| Compound | Space group | System | Theory | Remark | Result |
|---|---|---|---|---|---|
| Ba3MgCd2O6 | C2 | - | DFT (PBEsol) | - | average high-frequency dielectric constant 4.229; isotropically averaged refractive index n(λ → ∞) 2.056 |
| In2Co2Sr | I4/mmm, no. 139 | - | DFT-LDA | - | wavenumber of the lowest-lying optical phonon at the Brillouin zone centre (negative if imaginary) 107.1 cm⁻¹ |
| VFe2ScN | P4/mmm | - | TM | - | formation energy from the elements -0.29 eV per atom |
| Al2NbTi | Pmn21, no. 31 | - | HSE12s | - | electronic DOS in a window of about ±0.4 eV centered on the Fermi energy 0.481 states/eV per atom; Voigt–Reuss–Hill shear modulus 85.50 GPa; Hill-averaged Young's modulus 214.2 GPa; frequency of the highest optical mode at Γ in the computed cell 378.7 cm⁻¹; formation energy referenced to the Pnma phases of TiAl and NbAl -13.35 meV per atom; Poisson's ratio (Voigt–Reuss–Hill average) 0.253 |
| Zr2TaN3 | Immm | - | DFT (PBEsol) | - | aggregate compressional wave velocity VP 7.154 km/s; polycrystalline transverse sound velocity 3.997 km/s; Debye temperature ΘD from the average sound velocity 590.6 K |
| ordered Sn0.5Ge0.5C3 | P3m1, no. 156 | - | PET-MAD-S 1.6 (machine-learned potential) | - | wavenumber of the lowest-lying optical phonon at the Brillouin zone centre (negative if imaginary) 104.3 cm⁻¹ |
| BaMg2N2 | P-3m1 | at 9 GPa | r2SCAN meta-GGA | - | a-axis length 3.564 Å; c 6.560 Å; D_calc 4.923 g/cm³; average nearest-neighbor distance ⟨dNN⟩ 2.266 Å; shortest Mg–neighbor distance in the first coordination shell 2.128 Å; maximum distance from Mg to its first-shell neighbors 2.165 Å |
| ZrK2ClI3Br2 | Cm, no. 8 | - | PBE0 | doubtful: this method may have relaxed the cell to another structure than the given one | frequency of the highest optical mode at Γ in the computed cell 293.5 cm⁻¹ |
| Rh2MgCaC2 | Fmmm, no. 69 | - | AM05 | - | electronic DOS in a window of about ±0.4 eV centered on the Fermi energy 0.394 states/eV per atom |
| Ta2NbPt | P4/mmm | - | r2SCAN meta-GGA | - | cell volume per atom 17.1 A^3/atom |
| FeBa2O2F2 | I4/mmm, no. 139 | using the Sr2FeO2F2 cell parameters | HSE06 hybrid DFT | doubtful | computed band gap 1.72 eV |
| RbKNaAs | P63mc | - | BLYP | without LO-TO splitting | highest phonon wavenumber at q = 0 (without LO–TO splitting) 139 cm⁻¹ |